Computed values

At the DFT-HSE06 level, Zn4Te3S (P-43m) (remark: doubtful: it includes the strain energy of another functional's geometry) shows a ZnS–ZnTe mixing energy (F-43m endmembers as reference) of 43.88 meV/atom.